{"formula": "reaction N2H4* → 2 NH2* on Rh(111) precovered with 2.5 Me-amd per nm²", "case": "1.57 nm² cell, Me-amd: N,N'-dimethylacetamidinate", "xc": "rev-vdW-DF2", "remark": "not checked against measurements", "reaction energy for separately adsorbed reactants and products [eV]": -1.30}
{"formula": "normal spinel Al2MgO4", "case": "Sr at the Mg position (Sr_Mg), using elemental reference phases for the atomic chemical potentials", "xc": "r2SCAN with HSE06 band edges", "remark": "not checked against measurements", "E_form (EF at midgap) [eV]": 2.26, "stable charge state q at midgap EF [e]": 0.00}
{"formula": "amorphous Ga-Zn mixed oxide with a molar Ga-to-Zn ratio of 5:1", "case": "O atom (bonded to 3 Ga; 2.62 Å from the defect) (the higher in coupling of 2 such) at interstitial H (charge -1; as H on metal; nearest metals Ga at 1.6 Å, Ga at 2.6 Å, Ga at 2.7 Å, Ga at 2.8 Å and Zn at 2.9 Å)", "xc": "LAK on r2SCAN geometries", "remark": "such values missed their lab check; a learned potential made the glass; usually not the lowest form at this charge", "C_Q (e²qQ/h) of ¹⁷O [MHz]": 4.63}
{"formula": "amorphous indium gallium zinc oxide with an atomic ratio of In:Ga:Zn = 1:3:6", "case": "Zn atom (bonded to 4 O and 1 H; to 4 O without the defect; 1.88 Å from the defect) at interstitial H (charge -1; as H on metal; nearest metals Zn at 1.6 Å, Zn at 1.9 Å, Zn at 2.7 Å, Ga at 2.9 Å and Zn at 3.3 Å)", "xc": "r2SCAN", "remark": "not checked against measurements; a learned potential made the glass; usually not the lowest form at this charge; includes a lasting rearrangement of the glass; without the cell's charged background, about 0.2 eV higher per unit of positive charge; with the core hole its sign may differ", "Zn 1s binding energy shift without final-state effects, relative to the Zn average in the defect-free film [eV]": 0.10, "initial-state contribution to the Zn 1s binding energy shift, referenced to the same atom with no defect present [eV]": -0.13}
{"formula": "hydroxylated wz-ZnO(0001) (5.6 μ-OH nm⁻²)", "case": "C atom (bonded to H, 2 C and Hf) of intact adsorbed HfCp(NMe2)3, surface concentration Γ = 0.92 nm⁻²", "xc": "r2SCAN+rVV10", "remark": "the slab has an unscreened polarization field; partly dissociated, with a bond stretched by over 18%; a bond of the surface opens", "interatomic distance between bonded C and H atoms [Å]": 1.09, "smallest bonded C–C distance [Å]": 1.43, "C-C bond length (max) [Å]": 1.44, "interatomic distance between bonded C and Hf atoms [Å]": 2.46, "Δz above the uppermost heavy atom of the adsorbate-free surface [Å]": 1.5}
{"formula": "amorphous SiO2 with a surface OH density of 4.1 nm⁻²", "case": "band of the symmetric Ru-C stretch of CH bonded to two C and Ru (mixed with the Ru-O stretch of OH bonded to Ru and Si; one mode per cell) at the reacting site before the step O-H* + O-Ru(C5H5)* → (O)2Ru* + CpH (earlier: RuCp2 binds at O-H and loses Cp as CpH), supercell cross-section 1.5 nm²", "xc": "rev-vdW-DF2", "remark": "not checked against measurements; one small patch, and a learned potential made the glass; less sure, as it couples to atoms that were held", "IIR per cell (E ⊥ surface) [km/mol]": 0.4}
{"formula": "Al(acac)I adsorbed on Al/Cu-terminated η2-CuAl(001) (axes b < c < a)", "case": "acac: acetylacetonate", "xc": "rev-vdW-DF2", "Bader charge on the adsorbate (net) [e]": -1.14, "ΔΦ (after minus before adsorption) at one adsorbate per 1.23 nm² [eV]": 0.23, "highest unscaled harmonic adsorbate frequency ω_max [cm-1]": 3066}
{"formula": "hydroxylated α-Al2O3(0001) (15.3 bridging OH/nm²)", "case": "band of the O-H stretch of weakly hydrogen-bonded OH bonded to two Al (one mode per cell) at the reacting site after the step O-H* + SiPh(OMe)3 → O-SiPh(OMe)2* + MeOH, supercell cross-section 1.4 nm²", "xc": "rev-vdW-DF2", "remark": "not checked against measurements; the product may have lower forms", "IIR per cell (E ⊥ surface) [km/mol]": 99}
{"formula": "Si0.5Ge0.5(100)-(2×1), with one F on each dimer atom", "case": "etch step H(g) → H (on its neighbour Si), with the surface's Ge-Si parted (the first reaction of H• near the Ge-Si back bond of (*Si)2(*SiF)GeF), near the site: one Si atom starts bonded to Si at 2.35, Ge at 2.39, Ge at 2.40, Ge at 2.40 Å, 1.22 nm² cell", "xc": "r2SCAN+rVV10", "remark": "one random arrangement of the alloy", "new Si–H bond length in the product [Å]": 1.51}
{"formula": "Mo3Si", "sg": "Pm-3n", "case": "Cr3Si-type phase, stretched in the [111] direction under uniaxial stress conditions", "xc": "r2SCAN", "relative change in volume ΔV/V0 under 1% tensile strain [%]": 0.4, "relative change in volume ΔV/V0 under 2.5% tensile strain [%]": 1.0, "relative change in volume ΔV/V0 under 5% tensile strain [%]": 2.0, "relative change in volume ΔV/V0 under 7.5% tensile strain [%]": 3.1, "relative change in volume ΔV/V0 under 10% tensile strain [%]": 4.2, "relative change in volume ΔV/V0 under 12.5% tensile strain [%]": 5.3}
{"formula": "intermediate in the aqueous cleavage of the Ge-H bond of GeH2(SiH3)-H (a cluster model of SiGe) by OH⁻ with N(CH3)4⁺", "case": "3 further explicit waters, etchant at 1 mol/L, its parts already together, direct path with no adduct; at this point: with the bond broken and a new group on the center", "xc": "ωB97M-V/SMD//B3LYP-D4", "intrinsic atomic orbital (IAO) charge on the Ge center [e]": 0.64, "charge of the departing H atom in the intrinsic atomic orbital basis [e]": -0.60, "Wiberg bond order of the new Ge–O bond": 0.75}
{"formula": "amorphous form of InGaZnO4", "case": "O atom (bonded to 2 In and 2 Ga; 3.56 Å from the defect) at an O vacancy holding one H (charge -1; as H on metal; the missing O was bonded to 3 In and 1 Zn; nearest metals In at 2.1 Å, In at 2.1 Å, In at 2.4 Å, Zn at 2.4 Å and Zn at 3.0 Å)", "xc": "HSE06 on r2SCAN geometries", "remark": "such values missed their lab check; a learned potential made the glass; it may ionize in a larger cell; metals trap two of the electrons, and in HSE06 such forms are almost never as stable as charge +1", "C_Q (e²qQ/h) of ¹⁷O [MHz]": 1.94}
{"formula": "reaction Ru(cymene)(chd)* → Ru(cyclo[CH2CHCHCHCHCH])(cymene)* + H* on Ru(10-15) precovered with 5.9 CO per nm²", "case": "1.69 nm² cell, chd: 1,3-cyclohexadiene, cymene: p-cymene", "xc": "optB88-vdW//rev-vdW-DF2", "remark": "the same calculation in rev-vdW-DF2 missed its lab check on clean surfaces' barriers; an adsorbate's ring lies on the surface, and has nearly left its metal; the barrier may be too high, as the path starts above the reactants' lowest state", "activation barrier relative to the adsorbed reactant [eV]": 0.65}
{"formula": "beryllium in place of an tungsten atom in amorphous Ta40W35Si25", "case": "averaged over sites", "xc": "RPBE on r2SCAN geometries", "remark": "not checked against measurements; a learned potential made the glass; only 2 sites gave a value", "substitution energy relative to bulk Be and bulk W [eV]": 0.15}
{"formula": "perovskite SrZrO3 with 2 Y for Sr and 1 Sr vacancy in 8 formula units", "case": "lowest arrangement found, stress-free, space group Pm, pseudocubic axes a ≤ b ≤ c, single domain at 0 K and fixed strain", "xc": "LDA", "remark": "not checked against measurements", "a-axis large-signal dielectric constant κ for a ±1 MV/cm field swing": 29.9, "induced polarization along the a axis at 1 MV/cm for the stiffer field polarity [μC cm⁻²]": 2.50, "stored energy density ∫E dP from 0 to 1 MV/cm along a, in the stiffer sense [J/cm³]": 1.24, "polarization change ΔP along a under 1 MV/cm applied in the dielectrically softer sense [μC cm⁻²]": 2.61, "ESD at 1 MV/cm along a (softer bias polarity) [J/cm³]": 1.31}
{"formula": "amorphous In-Ga-Zn oxide (In:Ga:Zn = 2:3:1)", "case": "O atom (bonded to 1 In and 2 Ga at 1.84 to 2.21 Å), defect-free, quenched sample 7", "xc": "HSE06 on r2SCAN geometries", "remark": "such values missed their lab check; a learned potential made the glass", "C_Q (e²qQ/h) of ¹⁷O [MHz]": -2.99}